{"formula": "tetragonal rutile VO₂", "case": "Se at the O position (Se_O), 12.5% Se substitution", "xc": "DFT-HSE06", "near-Fermi-level density of states (DOS, window half-width ≈ 0.4 eV) [states/eV per atom]": 0.010, "cell spin magnetic moment [μ_B]": 4, "highest spin moment of any atom [μ_B]": 1.129}
{"formula": "TiRh4Zn2Al", "sg": "P4/mmm", "case": "Ta substituting for Ti, 1 in 4", "xc": "optB88-vdW", "near-Fermi-level density of states (DOS, window half-width ≈ 0.4 eV) [states/eV per atom]": 0.234}
{"formula": "Ta4CuTe4Se4", "sg": "I-4m2", "xc": "r2SCAN+D3(BJ)-ATM+SOC", "near-Fermi-level density of states (DOS, window half-width ≈ 0.4 eV) [states/eV per atom]": 0.657}
{"formula": "CaAg₆Al₆", "sg": "C2/m, monoclinic", "case": "In at the Ag position (In_Ag) (site 3 of 3), 1 out of 12", "xc": "DFT (LDA)", "near-Fermi-level density of states (DOS, window half-width ≈ 0.4 eV) [states/eV per atom]": 0.305}